At the r²SCAN+U level, Ag2AuNpCl8 (space group P-1, No. 2) shows a mean Bader effective charge Q_B of Ag of 0.63 e, a mean Bader effective charge Q_B of Au of 0.70 e, a mean Bader effective charge Q_B of Np of 2.35 e and a mean Bader effective charge Q_B of Cl of -0.54 e. At the r2SCAN level, SrAu2GaSn (space group I-4m2, No. 119) shows a real part of the dielectric function at 633 nm of -14 and an ε_2 at 633 nm of 13. According to r2SCAN, Rh3PdAl4 (space group P4/mmm) has a 450 nm reflectance of 39 %, a 550 nm reflectance of 48 %, a 633 nm reflectance of 54 % and a 650 nm reflectance of 55 %. According to r2SCAN, Y8GaP3Se4 (space group R-3m, No. 166) has a wavelength of the reflectance dip of 560 nm and a R at the reflectance dip of 22 %. According to r2SCAN, TiVGa2 (space group P4/mmm, No. 123) has a lightness in the CIE L*a*b* color space of 75, an a* (CIELAB colour) of 1, a b* coordinate in CIELAB colour space of 1 and a metric chroma C*_ab of 1. According to r2SCAN, SrNiRhSb2 (space group P4/nmm, No. 129) has a mean atoms-in-molecules (AIM) basin volume for Sr of 18.7 Å³, a mean atoms-in-molecules (AIM) basin volume for Ni of 16.5 Å³, a mean atoms-in-molecules (AIM) basin volume for Rh of 22.4 Å³ and a mean atoms-in-molecules (AIM) basin volume for Sb of 25.1 Å³. According to r2SCAN, Ga3Al11 (space group Immm) has a real part of the dielectric function at 633 nm of -45 and an ε_2 at 633 nm of 33. According to r2SCAN, Y2AgAl (space group Fm-3m, No. 225) has a lightness in the CIE L*a*b* color space of 74, an a* (CIELAB colour) of 2, a b* coordinate in CIELAB colour space of 2 and a metric chroma C*_ab of 2. At the r²SCAN+rVV10 level, K3AgAu2Cl9 (space group P-3m1) shows an imaginary dielectric function ε_2 (interband only) at 3 eV of 0.46 and an imaginary dielectric function ε_2 (interband only) at 5 eV of 2.3. At the r2SCAN level, NiRh3As2 (space group Ibam, No. 72) shows a Ni-site V_zz of 1.78 ×10²¹ V/m², a Ni quadrupolar asymmetry parameter η_Q of 0.65, an abs(C_Q) for Ni of 6.96 MHz, a highest ν_NQR(Ni) of 3.71 MHz, an As-site V_zz of -7.43 ×10²¹ V/m² and an As quadrupolar asymmetry parameter η_Q of 0.28. At the r²SCAN+rVV10 level, C2H5Cl (space group P21/c) shows a mean atoms-in-molecules (AIM) basin volume for C of 9.2 Å³, a mean atoms-in-molecules (AIM) basin volume for H of 6.3 Å³ and a mean atoms-in-molecules (AIM) basin volume for Cl of 30.0 Å³. At the r2SCAN level, VTe4O12 (space group P1) shows a conduction-band effective mass of 2.70 m_e. At the r2SCAN level, NaGeAsO5 (space group C2/c) shows a conduction-band effective mass of 0.40 m_e. At the r2SCAN level, Sc2SbP (space group P63/mmc) shows a mean imaginary part of the interband dielectric function from 800 to 2500 nm of 13. At the r²SCAN+rVV10 shifted to the HSE06 gap level, C12H2F8N2 (space group P21/c) shows a direct absorption edge (α = 1 μm⁻¹) of 2.92 eV, a theoretical optical absorption onset relative to E_g of 0.11 eV, a direct absorption edge (α = 10 μm⁻¹) of 3.16 eV, a direct absorption coefficient at 589 nm of 0.00 per μm and an ideal solar cell efficiency for a 0.5 μm thick absorber with direct absorption only of 5.5 %. According to r²SCAN+rVV10, the 119Sn nuclear gamma resonance (NGR) spectrum of Ag2CuSnSe3S (space group Cm, No. 8) has a δ_IS (Sn, rel. to CaSnO3 or SnO2) of 1.75 mm/s, a Mössbauer quadrupole splitting of tin of 0.08 mm/s, a Sn-site V_zz of -0.90 ×10²¹ V/m² and a Sn quadrupolar asymmetry parameter η_Q of 0.86. At the r2SCAN level, La2In3Al (space group Fmmm, No. 69) shows a plasma frequency of 3.66 eV, a v_F,rms of 5.34 ×10⁵ m/s, a resistivity–mean free path product (ρλ) of 20.8 ×10⁻¹⁶ Ω m², a minimum unscreened plasma frequency of 3.29 eV, a maximum plasma energy ħω_p of 4.19 eV and a resistivity × MFP along the best axis of 15.6 ×10⁻¹⁶ Ω m². At the r2SCAN level, BaNi3Ge2 (space group C2/m) shows a real part of the dielectric function at 633 nm of -3.4 and an ε_2 at 633 nm of 11. According to r²SCAN+U, Mg3Fe2O7 (space group Cmc21, No. 36) has a Fe-site V_zz of 3.11 ×10²¹ V/m² and a Fe quadrupolar asymmetry parameter η_Q of 0.67. At the r²SCAN with spin–orbit coupling level, Ni2Rh9Pt (space group P4/mmm, No. 123) shows a m_L(Ni) with spins along the c direction of 0.048 Bohr magnetons and a Ni orbital magnetic moment (spin quantization axis along [110]) of 0.047 Bohr magnetons. According to r2SCAN, Ca2Ir2Zn3Al (space group Cm, No. 8) has a DOS(E_F) of 0.44 per eV per atom. At the r2SCAN level, double perovskite Sr2EuRuO6 shows an O 2p PDOS per atom integrated over occupied states of 5.0 and a centre of gravity of the occupied O 2p states with respect to the top of the valence band of -2.58 eV. According to r²SCAN+rVV10, Ca6TeSe5 (space group C2/m) has an energy separation ΔE to the next valence band of 0.00 eV. At the r²SCAN+rVV10 level, C12H12N4O7 (space group P21, No. 4) shows a ΔE_f of -0.28 eV per atom.